DFT results

Task: estimate the HSE06 hybrid DFT result for a (10-10)-oriented surface of LaPdIn (P-62m, no. 189) (19.7 Å thin film).
Answer: WF 2.75 eV